Computed values

Al2SeS in P-6m2 was studied in r²SCAN+rVV10 (remark: doubtful: it includes the strain energy of another functional's geometry), where its enthalpy of formation equals -0.93 eV per atom.
Within MACE-MPA-0 (machine-learned potential), Zr3PbBa2O9 in No. 123 is found to have an enthalpy of formation of -3.10 eV per atom.
MoN in P63/mmc was studied in LDA, where its enthalpy of formation equals -0.85 eV per atom. Experimentally, MoN (phase not stated) has a formation enthalpy of -70 kJ/mol.
Within PBE+U, Mn3P2O8 in P21/c is found to have an enthalpy of formation of -2.55 eV per atom. Measurements on Mn3P2O8 (amorphous) find a formation enthalpy of -737.5 kcal/mol (amorphous or colloidal precipitate).
Within LDA, PbSi3C2Ge2 in No. 156 (remark: doubtful: it includes the strain energy of another functional's geometry) is found to have an enthalpy of formation of 0.22 eV per atom.
AlNiRu2 in No. 225 was studied in PBEsol, where its enthalpy of formation equals -0.15 eV per atom.
Sm2Fe2MoGe4 in P21/c was studied in PBE, where its enthalpy of formation equals -0.38 eV per atom.
Within PBE, Mn17Sr2C3 in No. 166 is found to have an enthalpy of formation of 0.11 eV per atom.
Within PBE, AgLi5Te3 in No. 189 (remark: doubtful: it includes the strain energy of another functional's geometry) is found to have an enthalpy of formation of -0.66 eV per atom.
Within LDA, SnSiO4 in No. 4 (remark: doubtful: it includes the strain energy of another functional's geometry) is found to have an enthalpy of formation of -2.28 eV per atom.
Within PBE, LuYAl2O6 in P4/mmm is found to have an enthalpy of formation of -3.17 eV per atom.
Within SevenNet-l3i5 (machine-learned potential), LaNbO4 (lanthanum niobate) in No. 115 is found to have an enthalpy of formation of -2.76 eV per atom.